First-principles data

r2SCAN meta-GGA gives SrAl2HfO6 [#123] a density of 6.959 g/cm³, a mean distance to the nearest neighbour of 1.971 Å, a lattice constant a of 3.674 Å, a lattice constant c of 7.353 Å and a mean distance from the Sr site to its 12 nearest neighbours of 2.719 Å. Experiment gives HfSi2 (Cmcm) a density of 8.02 g/cm³. r2SCAN meta-GGA gives HfSi2 [P6/mmm] a density of 8.059 g/cm³, a mean distance to the nearest neighbour of 2.510 Å, a lattice constant a of 4.016 Å, a lattice constant c of 3.461 Å and a shortest distance from Hf to another atom of 2.893 Å. DFT-LDA predicts that InGaAlAs3 [#25] has a density of 5.053 g/cm³ and a mean distance to the nearest neighbour of 2.461 Å. GGA-PBE predicts that ordered Hf0.5Zr0.5N [#8] has a density of 10.38 g/cm³, a mean distance to the nearest neighbour of 2.262 Å, a lattice constant a of 11.19 Å, a lattice constant b of 6.462 Å, a lattice constant c of 5.587 Å and a β of the conventional cell of 109.5 °.